Computed values

Crystal; Symmetry; Functional; Result
orthorhombic Al3CaHfO12ScY2; Ibca, orthorhombic; r2SCAN; bulk modulus 161 GPa
monoclinic Ca9FeNi8O18; C2/m, monoclinic; r2SCAN+U; "theoretical density 4.83 g/cm3; formation energy ΔEcp relative to the most competing phases 64 meV atom⁻¹"
tetragonal AsCuLi2S4; I-4, tetragonal; r2SCAN; magnetic moment per atom 0.00 μB per atom
monoclinic Br4GeRb2; P21/m, monoclinic; HSE06; calculated VBM–CBM gap 4.04 eV